PBEsol predicts that a Ta atom occupying a Mo lattice site in A15 Mo₃Ge (1 out of 24) has a D(E) averaged from about 0.4 eV below to about 0.4 eV above E_F of 0.495 states/eV per atom.

BEEF-vdW gives a Fe atom occupying a Mn lattice site in TiW₂Mn (space group F4̄3m) (1 out of 8) a D(E) averaged from about 0.4 eV below to about 0.4 eV above E_F of 0.666 states/eV per atom.

N12 predicts that a Sn atom occupying a Co lattice site in β-CoGa (1 out of 16) has a D(E) averaged from about 0.4 eV below to about 0.4 eV above E_F of 0.552 states/eV per atom, a spin polarisation near the Fermi level of 10.86 %, a net magnetic moment of the simulation cell (spin only) of 5.79 μ_B and a maximum local spin moment of 0.499 μ_B.

r2SCAN+D3(BJ)-ATM+SOC gives Ba₂AuCu (space group Pmc2₁) a D(E) averaged from about 0.4 eV below to about 0.4 eV above E_F of 0.657 states/eV per atom.

mBEEF predicts that ordered Sn₀.₃₇₅Ge₀.₆₂₅ (space group Cm) has a D(E) averaged from about 0.4 eV below to about 0.4 eV above E_F of 0.059 states/eV per atom.

PBEsol gives Ag4Cu4PO5 (space group P2/c) (middle pair) a D(E) averaged from about 0.4 eV below to about 0.4 eV above E_F of 0.325 states/eV per atom and a pairwise interaction energy ΔE_int (positive = repulsive) of 0.861 eV.

HSE06+D3(BJ) gives a neutral S monovacancy (site 3 of 3) in MoVS₃Te (space group P6̄m2) (supercell of 36 atoms) (remark: doubtful: the run may have ended in a false, metastable or unconverged electronic or spin state) a D(E) averaged from about 0.4 eV below to about 0.4 eV above E_F of 0.139 states/eV per atom, a spin polarisation near the Fermi level of 5.91 %, a net magnetic moment of the simulation cell (spin only) of 4.263 μ_B and a maximum local spin moment of 1.213 μ_B.

r2SCAN-L gives a neutral Cr vacancy in Cr2Ir (space group Fd-3m) (24-atom cell) a D(E) averaged from about 0.4 eV below to about 0.4 eV above E_F of 0.855 states/eV per atom.

LDA predicts that Nb₆Ru₇ (space group R3̄m) has a D(E) averaged from about 0.4 eV below to about 0.4 eV above E_F of 1.175 states/eV per atom.

HSE06 gives Ti₃Se₄ (space group P6₃/m) (remark: doubtful: the average over energy may be far from the value at the Fermi level itself, and can even change the other way) a D(E) averaged from about 0.4 eV below to about 0.4 eV above E_F of 0.342 states/eV per atom.

r2SCAN gives a neutral Cu-on-Ir antisite in IrCuO₄ (space group I4₁md) (supercell of 24 atoms) a D(E) averaged from about 0.4 eV below to about 0.4 eV above E_F of 0.630 states/eV per atom.

mBEEF gives Ir substituting for In in Nb3In (space group Pm-3n) (1 in 8) a D(E) averaged from about 0.4 eV below to about 0.4 eV above E_F of 1.144 states/eV per atom.